First-principles data

[r2SCAN meta-GGA] In3AlC2O2 (P3m1): DOS near EF (about ±0.4 eV) = 0.152 states/eV per atom
[r2SCAN meta-GGA] Ru5Rh (Pmm2), Pt substituting for Ru (site 4 of 7), 10% Pt: DOS near EF (about ±0.4 eV) = 0.964 states/eV per atom
[LAK] hexagonal FeSe (P63/mmc), Sb substituting for Se, 1 in 16: DOS near EF (about ±0.4 eV) = 0.822 states/eV per atom, DOS spin polarization near EF = -41.71 %, net magnetic moment of the simulation cell (spin only) = 51.63 μB, largest single-site spin moment (m_max) = 3.230 μB
[DFT (PBEsol)] V3AsP2 (Cmcm): DOS near EF (about ±0.4 eV) = 0.669 states/eV per atom, VP–VAs mixing energy (P63/mmc endmembers as reference) = 8.065 meV per atom
[r²SCAN+D3(BJ)-ATM] Ga2AsSb (R3m): DOS near EF (about ±0.4 eV) = 0.025 states/eV per atom
[DFT-LDA] MoTiS4 (P-6m2): DOS near EF (about ±0.4 eV) = 0.228 states/eV per atom
[optB88-vdW] InAg3 (Cmmm), at a (110) biaxial strain of +0.5%: DOS near EF (about ±0.4 eV) = 0.294 states/eV per atom
[revPBE] rock-salt ZrN (Fm-3m), neutral vacancy on the N sublattice (V_N), calculated in a cell of 32 atoms: DOS near EF (about ±0.4 eV) = 0.346 states/eV per atom
[PBE+D3(BJ)] Sb4As3Br3 (P-1), neutral vacancy on the As sublattice (V_As) (6-fold site), calculated in a cell of 40 atoms: DOS near EF (about ±0.4 eV) = 0.175 states/eV per atom
[r2SCAN meta-GGA] Zr2Ni (I4/mcm), neutral Zr-on-Ni antisite, 24-atom cell: DOS near EF (about ±0.4 eV) = 1.008 states/eV per atom
[DFT (PBEsol)] ordered Hf0.4Zr0.6N (R-3m): DOS near EF (about ±0.4 eV) = 0.316 states/eV per atom
[optB88-vdW] Hf2S2SeTe (P3m1): DOS near EF (about ±0.4 eV) = 0.177 states/eV per atom
[DFT (PBE)] Hf2MgCaP4 (P4/mmm), neutral Ca antisite on the Hf site (Ca_Hf), calculated in a cell of 64 atoms: DOS near EF (about ±0.4 eV) = 0.294 states/eV per atom
[r2SCAN meta-GGA] GeSiCSn (Pm), B substitutional on C (B_C) (next to 3 Si and 1 Sn), doped with 16.7% boron: DOS near EF (about ±0.4 eV) = 0.076 states/eV per atom
[LAK] TaBiN2S (P-6m2): DOS near EF (about ±0.4 eV) = 0.105 states/eV per atom
[DFT (PBEsol)] In (Im-3m) (remark: doubtful): DOS near EF (about ±0.4 eV) = 0.531 states/eV per atom
[r2SCAN meta-GGA] Os (P63/mmc), Ru substitutional (Ru_Os), 1/36 substitution: DOS near EF (about ±0.4 eV) = 0.569 states/eV per atom
[r²SCAN+rVV10] Ti2ZrN3 (P-3m1): DOS near EF (about ±0.4 eV) = 0.379 states/eV per atom
[DFT-LDA] Ni3Pd2IrSi3 (Amm2): DOS near EF (about ±0.4 eV) = 0.395 states/eV per atom
[rev-vdW-DF2] NbS2 (P63/mmc) (remark: doubtful): DOS near EF (about ±0.4 eV) = 0.681 states/eV per atom
[DFT (PBEsol)] WN (P3m1): DOS near EF (about ±0.4 eV) = 0.648 states/eV per atom
[r2SCAN meta-GGA] Sn3Ge3Si4 (R3m), P substituting for Si (site 1 of 4), 8.33% P (remark: doubtful): DOS near EF (about ±0.4 eV) = 0.150 states/eV per atom
[DFT (PBE)] Ru5Mo3 (Pmm2), +3% biaxial strain in the (001) plane ({10-10} of the parent hexagonal lattice): DOS near EF (about ±0.4 eV) = 1.050 states/eV per atom
[DFT (PBEsol)] Al4ZnNi (I422): DOS near EF (about ±0.4 eV) = 0.372 states/eV per atom
[DFT (PBE)] SnMn2W (Fm-3m), Ti substitutional on W (Ti_W), doped with 12.5% titanium (remark: doubtful): DOS near EF (about ±0.4 eV) = 0.563 states/eV per atom
[DFT (PBEsol)] PtPdSi (P-62m) (remark: doubtful): DOS near EF (about ±0.4 eV) = 0.189 states/eV per atom
[r2SCAN meta-GGA] LaRhSi3 (I4mm) (remark: doubtful: the average over energy may be far from the value at the Fermi level itself, and can even change the other way): DOS near EF (about ±0.4 eV) = 0.313 states/eV per atom
[PBE+D3(BJ)] ZrTaS4 (P2/m): DOS near EF (about ±0.4 eV) = 0.348 states/eV per atom
[r2SCAN meta-GGA] CuTa2S4 (P3m1), Br substitutional on S (Br_S) (site 3 of 4), 1/16 substitution (remark: doubtful): DOS near EF (about ±0.4 eV) = 0.270 states/eV per atom
[DFT (PBE)] MoRu (P-6m2): DOS near EF (about ±0.4 eV) = 0.946 states/eV per atom
[DFT (PBE)] PdCoFe2 (P4/mmm), Cu substitutional on Co (Cu_Co), doped with 12.5% copper: DOS near EF (about ±0.4 eV) = 0.806 states/eV per atom, DOS spin polarization near EF = -59.57 %, net magnetic moment of the simulation cell (spin only) = 60.27 μB, largest single-site spin moment (m_max) = 2.880 μB
[DFT-LDA] PdPtSi2 (Pmn21): DOS near EF (about ±0.4 eV) = 0.255 states/eV per atom